Si(111) surface with Cl termination, reaction H2(g) + Cl* → H* + HCl(g) (exchange with a surface group; the two bonds swap partners) at a surface Si atom, slab model with a 1.15 nm² lateral cell by RPBE//r²SCAN+rVV10 (remark: not checked against measurements) => adsorption energy before reaction (negative if bound) 0.00 eV, reaction energy ΔE, separated reactants → separated products 0.39 eV, reaction energy excluding product desorption (separated reactants to adsorbed products) 0.44 eV, desorption energy E_des (gaseous product) -0.05 eV
otherwise H-covered Si(110), reaction SiH2Cl2(g) → SiHCl2* + H* (dissociative adsorption; SiHCl2 goes to the Ge atom and H to the Si atom) at two bonded surface atoms (bare Si and bare Ge), 1.25 nm² cell by RPBE//r²SCAN+rVV10 (remark: not checked against measurements) => adsorption energy before reaction (negative if bound) 0.27 eV, ΔE_rxn from the separated reactants to the product -1.19 eV
F-terminated α-quartz SiO2(0001) (9.7 F/nm²), etch step (*O)2SiF2 + COF2(g) → (*O)SiF3 + *OCOF (COF2 breaking the Si-O back bond), simulation box with 1.44 nm² in-plane area by RPBE//r²SCAN+rVV10 (remark: not checked against measurements) => reactant adsorption energy (negative if bound) 0.11 eV, reaction energy ΔEr (product relative to isolated reactants) 1.49 eV, reaction energy at the most favourable site found (product relative to separated reactants) 1.45 eV
H-precovered 4H-SiC(000-1) surface with bilayer steps, bare only where the reaction needs open sites, reaction SiCl4(g) → SiCl3* + Cl* (dissociative adsorption) at two neighbouring atoms of a step's edge (bare Si and bare Si), slab model with a 2.62 nm² lateral cell by RPBE//r²SCAN+rVV10 (remark: not checked against measurements; a structure isn't fully relaxed; its electronic state is in doubt) => adsorption energy before reaction (negative if bound) 0.19 eV, ΔE_rxn from the separated reactants to the product -1.81 eV
β-Si3N4(0001) with 6.0 NH2 and 6.0 NH per nm², etch step (*N)2(*NH)Si(SH) + HF(g) → (*N)2(*NH)SiF + H2S(g) (HF replacing SH), 1.50 nm² cell by RPBE//r²SCAN+rVV10 (remark: not checked against measurements) => reactant adsorption energy (negative if bound) -0.23 eV, overall reaction energy (isolated reactants to isolated products) -1.09 eV, final-state energy relative to the separated reactants (products still adsorbed) -1.10 eV, desorption energy E_des of the volatile product 0.01 eV
Ge(111) surface with Cl termination, reaction SiH4(g) + Cl* → H* + SiH3Cl(g) (exchange with a surface group; the two bonds swap partners) at a surface Ge atom, slab model with a 1.25 nm² lateral cell by HSE06-D3(BJ)//r²SCAN+rVV10 with a ωB97M-V cluster correction (remark: not checked against measurements) => adsorption energy before reaction (negative if bound) -0.16 eV, reaction energy ΔE, separated reactants → separated products -0.25 eV, reaction energy excluding product desorption (separated reactants to adsorbed products) -0.53 eV, desorption energy E_des (gaseous product) 0.28 eV
bare AlN(11-20) surface, reaction SiH4(g) → SiH3* + H* (dissociative adsorption; SiH3 goes to the N atom and H to the Al atom) at two bonded surface atoms (bare Al and bare N), slab model with a 1.07 nm² lateral cell by rev-vdW-DF2//r²SCAN+rVV10 (remark: not checked against measurements) => adsorption energy before reaction (negative if bound) -0.75 eV, ΔE_rxn from the separated reactants to the product -1.58 eV
hydroxylated monoclinic HfO2(-111), with 2.3 terminal OH and 2.3 bridging OH per nm², reaction OH* + EtSH → SEt* + H2O (surface group's replacement), 1.31 nm² cell by HSE06-D3(BJ)//r²SCAN+rVV10 (remark: not checked against measurements) => adsorption energy before reaction (negative if bound) -1.19 eV, reaction energy ΔE, separated reactants → separated products -0.14 eV, E(separated products, best site found) − E(separated reactants) -0.37 eV, reaction energy excluding product desorption (separated reactants to adsorbed products) -1.15 eV, desorption energy E_des (gaseous product) 1.01 eV